First-principles data

| Compound | System | Method | Remark | Most-stable-site segregation energy, bulk CuAl2 same-site reference, negative when bound [eV] |
|---|---|---|---|---|
| P on the Al site at the (112)[1-10] symmetric tilt grain boundary of θ-CuAl2 | 1.21 solute atoms per nm² | r2SCAN | not checked against measurements; may include another fault beside the boundary; a lower structure may exist | -0.28 |